| crystal | symmetry | system | method | remark | result |
|---|---|---|---|---|---|
| reduced-density amorphous InGaZnO4 (ρ = 5.53 g cm⁻³) | - | Ga atom (bonded to 4 O; 2.84 Å from the defect) at an O vacancy (charge 0; the missing O was bonded to 1 In, 1 Ga and 1 Zn; nearest metals Ga at 1.5 Å, Zn at 1.7 Å, In at 2.1 Å, Ga at 2.8 Å and Ga at 3.3 Å) | r²SCAN | not checked against measurements; a learned potential made the glass; with the core hole its sign may differ | Ga 1s XPS binding energy shift (initial-state approximation) referenced to the mean of all Ga sites in the defect-free film 0.42 eV; initial-state Ga 1s core-level binding energy shift relative to the same atom in the defect-free structure -0.05 eV |
| chlorine-passivated silicon (001) 2×1 surface at −3.0% strain parallel to the surface | - | reaction SiH4(g) + Cl* → H* + SiH3Cl(g) (exchange with a surface group; the two bonds swap partners) at a surface Si atom, 2.22 nm² slab cell | ωB97M-V//r2SCAN+rVV10 with a CCSD(T) cluster correction | not checked against measurements | precursor-state adsorption energy before reaction (negative = bound) -0.13 eV; energy of the separated products relative to the separated reactants -0.06 eV; reaction energy from separated reactants to adsorbed products, before desorption 0.14 eV |
| (101) face of α-cristobalite (SiO2) bearing 4.9 NH2 groups per square nanometer | - | aniline adsorbed, 1.63 nm² supercell, gas pressure 10 Pa | transition-state theory on optB88-vdW//r2SCAN+rVV10 | not checked against measurements; the slab has a lower form; the surface is metastable, as it has a lower form | common logarithm of the fraction of sites occupied by the intact molecule at equilibrium at 250 °C, disregarding reactions -5.8 |
| Al3Sc (scandium trialuminide) | Pm-3m | suspended 0.93 nm diameter [111]-oriented nanowire, longitudinal transport at 300 K, one 28-atom Al21Sc7 unit per period | r²SCAN | not checked against measurements; magnetic here, unlike the bulk, perhaps spuriously; another spin state competes; the k-mesh may miscount a channel | Sharvin conductance at a Fermi-level offset of -0.2 eV 3.51 G₀; Sharvin conductance at a Fermi-level offset of -0.1 eV 1.75 G₀; Sharvin conductance at a Fermi-level offset of +0.1 eV 1.73 G₀; Sharvin conductance at a Fermi-level offset of +0.2 eV 2.57 G₀ |
| an adlayer of NO on Cu(111) | - | 0.9 nm² cell | rev-vdW-DF2 | lies above a mixture of thinner and denser layers in rev-vdW-DF2 | work function Φ at 15.5 nm⁻² 6.15 eV; average net Bader charge on each adsorbate at 15.5 nm^-2 -0.38 e |
| clean ruthenium (0001) surface | - | reaction Ru(chd)(CO)3 → Ru(chd)(CO)2* + CO* (Ru(chd)(CO)3 = tricarbonyl(1,3-cyclohexadiene)ruthenium) at a full inhibitor layer of trimethoxy(propyl)silane (bound by Si(nPr)(OMe)3 → SiC6H15O3* + ½ H2; 1.9 per nm²), lateral cell area: 1.57 nm² | r2SCAN+rVV10 | the inhibitors move aside, over an unknown barrier | transition-state Bader charge of the reacting C atom 0.57 e |
| polar orthorhombic Hf0.5Zr0.5O2 containing Ge on 6.25% of cation sites and uncompensated V_O on 3.12% of O sites | - | zero stress, one Hf15Zr15Ge2O62 SQS supercell, coherent switching, oxygen moving across the cation planes, Pbcm pathway | r2SCAN+rVV10 | - | average anion displacement relative to the cations 0.753 angstrom; path-averaged Z* per anion -2.07 e |
| Zn on Sn's site in free-standing monolayer SnS (puckered) | - | - | dielectric-dependent range-separated hybrid r2SCAN | a charge is only barely stable | equilibrium charge state at midgap 0.00 e; upper limit of the stable charge-state range 2 e; most negative stable charge state -2 e |
| NiSi2 (nickel disilicide) | Fm-3m | freestanding 0.62-nm-thick (111)-oriented thin film, 6 atomic layers thick, terminated on each side by Si 0.78 Å above the next Ni plane before relaxation, ordered top-side O adsorption at 8×10¹⁴ atoms/cm², [1-21] transport at 300 K | r²SCAN | not checked against measurements | ballistic conductance per unit width for a Fermi level shift of -0.2 eV 2.39 G₀/nm; ballistic conductance per unit width for a Fermi level shift of -0.1 eV 2.59 G₀/nm; ballistic conductance per unit width for a Fermi level shift of +0.1 eV 3.51 G₀/nm; ballistic conductance per unit width for a Fermi level shift of +0.2 eV 3.86 G₀/nm |
| 4H-silicon carbide | P63mc | B_{i} defect, 4H polytype, charge state +2, C_3v symmetry | HSE06 at r2SCAN's lattice | - | average B–C bond length over 3 bonds to the defect B 1.667 angstrom |
| hydroxylated (-111) surface of monoclinic HfO2 with 2.3 terminal OH/nm² and 2.3 bridging OH/nm² | - | band of the bend of OH bonded to two Hf (the highest in wavenumber of 5 such; one mode per cell) at the reacting site after the step O-H* + HfCl4 → O-HfCl3* + HCl, lateral cell size 1.3 nm² | rev-vdW-DF2 | not checked against measurements; the product may have lower forms | infrared intensity per cell for polarization perpendicular to the surface 0.7 km/mol |
| wurtzite GaN | P63mc | interstitial N, charge 0, spin 1/2, about Cs symmetry, nucleus: N with 4 Ga at 1.92 to 1.97 Å, 3.77 Å from the atom with the most spin, mean of 2 alike | HSE | - | p contribution to the site's PAW-sphere spin magnetisation 0.016 electrons |
| amorphous fluorinated silicon oxide (SiOF) with 7 at.% fluorine (simulation cell Si36F8O68) | - | reaction Si-O + HCl → Si-Cl + H-O of one molecule with one Si-O bond, for one representative 1.62 Å Si–O bond, attacked Si coordinated by 4 O, leaving O by 2 Si, Si–O–Si angle 142° | rev-vdW-DF2 on r2SCAN+rVV10 geometries | barely checked against measurements; the glass is a bond-switching model; probably about 0.2 eV too low, to judge by coupled cluster on molecules; the highest of 2 saddles | transition-state energy relative to the gas-phase molecule and pristine glass 1.58 eV; E_act with respect to the molecule's most favorable state next to the bond 2.02 eV |
| the reaction TaCp(CO)4(g) + Si2H6(g) → TaSi2(s) + 5/2 C2H4(g) + 4 CO(g) + 1/2 H2(g) | - | - | ωB97M-V with measured sublimation enthalpies and rev-vdW-DF2's formation energy of the solid | this method missed its lab check | reaction enthalpy ΔH at T = 298 K 0.07 eV |
| α-alumina | R-3c | F_{O}–N_{O} center, charge 0, atom: N with 4 Al at 1.83 to 1.88 Å, part of the defect | r2SCAN ΔSCF | such values missed their lab check | N 1s BE shift referenced to the nitrogen-on-oxygen defect with charge -1 0.79 eV; initial-state contribution to the N 1s core-level shift relative to substitutional N on the O site in charge state -1 0.82 eV; N 1s XPS shift due to final-state effects (referenced to nitrogen substituting for oxygen in the -1 charge state) -0.03 eV |
| gas-phase dissociation GeMeI3⁻ → GeMeI2⁻ + I | - | - | ωB97M-V//ωB97X-D3(BJ) | not checked against measurements | reaction energy for dissociation at 0 K 1.39 eV |
| Ni(iPr-amd)2 adsorbed on Ni-terminated δ-Ni2Si(100) (axes b < a < c) | - | iPr-amd: N,N'-diisopropylacetamidinate | RPBE//rev-vdW-DF2 | the same calculation in rev-vdW-DF2 missed its lab check | E_ad (negative = bound) 0.15 eV; ΔE_form (ref. Ni(s), CH4(g), NH3(g), H2(g)) 18.68 eV |
| MgSiO3 (amorphous) | - | reaction Mg-O + H2O → Mg-OH + H-O of one molecule with one Mg-O bond, at one representative 1.99 Å Mg–O bond, attacked Mg coordinated by 5 O, leaving O by 1 Si and 2 Mg at 121° and 145° to that bond | r2SCAN+rVV10 | a learned potential made the glass; other bonds change too; rough, as the saddle's unstable mode wasn't resolved; the attacked bond doesn't fully break; the product is barely a minimum | change in zero-point energy from the isolated gas molecule and empty glass to the transition state 0.11 eV |
| the reactant complex of the gas-phase protolysis WCl5 + (CH3)3CNH2 → W((CH3)3CNH)Cl4 + HCl | - | doublet | ωB97X-D3(BJ) | - | d(W–Cl) for the bond broken by the reaction 2.28 angstrom; Mayer bond order (MBO) of the W–Cl bond cleaved during the reaction 1.12; d(H–N) for the bond broken by the reaction 1.02 angstrom; Mayer bond order (MBO) of the H–N bond cleaved during the reaction 0.95; W-N internuclear distance for the bond formed in going from reactants to products 2.28 angstrom; Mayer bond order of the W–N bond formed in the reaction 0.44 |
| CuAu-I ordered InGaAs2 | P-4m2 | Si on In's site, an ordered alloy, in its lowest form at each charge | r²SCAN | not checked against measurements | relaxation volume in charge state +1 with the Fermi level at the valence band maximum -13.0 Å³; charge-state +1 relaxation volume, Fermi level pinned to the conduction band edge 2.4 Å³; change in formation energy per unit tensile biaxial strain in the (001) plane for charge state +1 with the Fermi level at the valence band maximum 2 meV/%; strain derivative of the defect formation energy, dE_f/dε, for uniaxial tensile stress along [100] (tetragonal cell axes), q = +1, E_F at the VBM 1 meV/% |
| silicon-doped In2O3 (Ia-3) with [Si_In] = 1.9×10²¹ cm⁻³ (6.25% of that sublattice) | - | periodic array of neutral dopants, site beside 6 O, at the undoped r2SCAN lattice, a competing form, moved to the site beside 6 O, site symmetry 2 | r²SCAN | not checked against measurements | energy relative to the preferred form with site symmetry -3 0.070 eV; mean nearest-neighbour distance of silicon 2.029 angstrom; min. NN distance of Si 1.688 angstrom; maximum nearest-neighbour distance of Si 2.704 angstrom; off-site displacement of the silicon atom 0.34 angstrom |
| gaseous Si(CH2Ph)(OMe)3 | - | name: (benzyl)trimethoxysilane | ωB97M-V//ωB97X-D3(BJ) | - | C 2p character of the vertically ionized orbital 91 %; r_rms of the orbital vacated on vertical ionisation 2.1 angstrom |
| dissociative electron attachment to gas-phase Cu(O2CH) giving Cu⁻ + O2CH | - | - | B2GP-PLYP-D3(BJ)//ωB97X-D3(BJ) | not checked against measurements | 0 K thermochemical threshold energy 2.64 eV |
| anatase titanium dioxide | - | Cu_{Ti} defect, charge -2, spin 1/2, about C2v symmetry, nucleus: Ti with 6 O at 1.85 to 2.01 Å, 3.72 Å from the atom with the most spin, mean of 2 alike | DD-PBE0 on HSE06 geometries | not checked against measurements | quadrupole coupling constant eQV_zz/h for titanium-47 -15.5 MHz |
| amorphous In-Ga-Zn-O (In:Ga:Zn = 3:1:1) | - | Zn atom (bonded to 6 O; to 5 O without the defect; 3.15 Å from the defect) at an O vacancy holding one H (charge -1; as H on metal; the missing O was bonded to 2 In and 1 Zn; nearest metals In at 1.6 Å, In at 2.1 Å, In at 2.2 Å, Zn at 2.6 Å and Zn at 3.1 Å) | r²SCAN | such values missed their lab check; a learned potential made the glass; it may ionize in a larger cell; metals trap two of the electrons, and in HSE06 such forms are almost never as stable as charge +1 | C_Q(⁶⁷Zn) -11.8 MHz; η (EFG) 0.65 |
| the reaction SiCl3F* → SiCl2F* + Cl* on Si-terminated IrSi(011) (axes b < a < c) | - | - | r2SCAN+rVV10//rev-vdW-DF2 | not checked against measurements | ΔE_r (each adsorbed species calculated separately) -1.89 eV |
| rhombohedral BaTiO3 | R3m | interstitial B, with the pure elements as reservoirs | rev-vdW-DF2 with HSE06 band edges | a lower state may be missing; not checked against measurements | formation energy for E_F in the middle of the band gap -1.35 eV; thermodynamically stable charge state at E_F = E_VBM + E_g/2 3 e |
| Al2La | Fd-3m | N_{i} defect | RPBE + defect scattering theory | not checked against measurements | specific residual resistivity (dilute limit) 30.4 μΩ cm per at.% |
| gas-phase dissociative ionization e⁻ + GaMe3(NCMe) → GaMe3⁺ + MeCN + 2 e⁻ | - | NCMe: acetonitrile | PBE0-D3(BJ)//ωB97X-D3(BJ) | not checked against measurements | 0 K thermochemical threshold energy 8.87 eV |
| P42/nmc-phase HfO2 whose cation sites are 6.25% Al and whose O sites are 1.56% vacant, the vacancies compensating the dopant | - | polar-phase (001) in-plane lattice, ε_∥ = +3%, this phase in its lowest-energy epitaxial orientation, single quasirandom Hf30Al2O63 supercell | r2SCAN+rVV10 | the tetragonal cell is distorted, and is tetragonal only on average | effective coordination number of aluminum 4.3; average bond length l_av of Al 1.835 angstrom; effective coordination number of hafnium 6.0; average bond length l_av of Hf 2.118 angstrom; effective coordination number of oxygen 3.0; average bond length l_av of O 2.096 angstrom |
| aqueous conversion of [Ga(C6H5O7)(H2O)3] (octahedral, singlet, ligand bound by 1 alcohol O and 2 carboxyl O, protonated at carboxyl O) to [Ga(C6H6O7)(OH)(H2O)] (trigonal bipyramidal, singlet, ligand bound by 1 alcohol OH and 2 carboxyl O, protonated at carboxyl O and coordinated alcohol O) | - | balanced by liquid water; ligand, in any protonation state: citrate | ωB97M-V/SMD//B3LYP-D4 with no outer waters | not checked against measurements | standard free energy change ΔG° at 25 °C 20.4 kJ/mol |
| Pnma Rh2Si(010) with one adsorbed Cl atom per cell | - | in-plane cell area 80 Å² | LAK + Boltzmann transport | the same calculation in r2SCAN missed its lab check on pure metals; a wider cell would probably scatter more | fraction of drift momentum lost in surface scattering, 1 - p (0 if specular) 0.691; ⟨Δρ·d⟩ per surface, average over current directions, thick film 16.55 μΩ cm nm; (ρ_film − ρ_0)·t/2 for a thick film with two identical surfaces, j ∥ [100] 22.56 μΩ cm nm; (ρ_film − ρ_0)·t/2 for a thick film with two identical surfaces, j ∥ [001] 10.53 μΩ cm nm; non-specular (diffuse) scattering cross section per defect 18.6 Å²; excess ρ·t over the clean surface for a normalized defect density of 1 nm⁻² 4.45 μΩ cm nm |